First-principles data

diamond-cubic germanium (space group #227), carbon–vacancy pair (CGe–VGe), at the measured lattice, charge -3, spin 1/2, about Cs symmetry, nucleus: Ge with 4 Ge at 2.45 to 2.49 Å, 3.54 Å from the atom with the most spin, mean of 2 alike / PBEsol on HSE06 geometries (remark: the isotropic part lacks core polarization) / isotropic ⁷³Ge hyperfine constant: -12.1 MHz / b(⁷³Ge) (hyperfine tensor with A∥ = a + 2b): -2.06 MHz